crystal & symmetry & case & method & remark & reduction of the lattice thermal conductivity at 300 K [%] & added thermal resistivity at 300 K [m K/kW] \\
\hline
AlSb & F-43m & P on Al's site, charge +1, 1 unpaired electron, no free-carrier scattering, 1e20 defects/cm³ & PBEsol (partly with r2SCAN force constants) + T-matrix and Boltzmann transport & the same calculation in r2SCAN missed its lab check on dopants that give free carriers; the defect's scattering is probably a little low; leaves out scattering by the defect's spin or reorientation; from a small supercell, whose images affect the defect strongly & 45 & 20 \\
wurtzite GaN & P63mc & Co on Ga's site, charge +2, no free-carrier scattering, 1e20 defects/cm³, averaged over directions & HSE06 (partly with r2SCAN force constants) + T-matrix and Boltzmann transport & the same calculation in r2SCAN missed its lab check on dopants that give free carriers; the defect's scattering is probably a little low; the change in the bonds probably reaches beyond the atoms calculated; from a small supercell, whose images affect the defect strongly & 33 & 2.0 \\
β-SiC & - & gold replacing carbon, charge state +1, free-carrier scattering neglected, defect concentration 1 × 10²⁰ cm⁻³ & r2SCAN + T-matrix and Boltzmann transport & this method missed its lab check on dopants that give free carriers; the defect's scattering is probably a little low; rough, as its electronic state depends on the k-points & 72 & 5.0 \\
rutile SnO2 & - & carbon replacing oxygen, q = -1, S = 1/2, no electron-phonon scattering, defect density 1e20 cm⁻³, orientational average & r2SCAN + T-matrix and Boltzmann transport & this method missed its lab check on dopants that give free carriers; the defect's scattering is probably a little low; leaves out scattering by the defect's spin or reorientation & 9.6 & 2.3 \\
β-Ga2O3 & C2/m & Ce on Ga's site, octahedral Ga site, charge +1, no free-carrier scattering, 1e20 defects/cm³, averaged over directions & r2SCAN + T-matrix and Boltzmann transport & this method missed its lab check on dopants that give free carriers; the defect's scattering is probably a little low; probably a little high, from the phonon mesh & 30 & 23 \\
zincblende ZnSe & - & arsenic replacing selenium, charge state -1, free-carrier scattering neglected, defect concentration 1 × 10²⁰ cm⁻³ & PBEsol (partly with r2SCAN force constants) + T-matrix and Boltzmann transport & the same calculation in r2SCAN missed its lab check on dopants that give free carriers; the defect's scattering is probably a little low; the change in the bonds probably reaches beyond the atoms calculated & 4.6 & 2.6 \\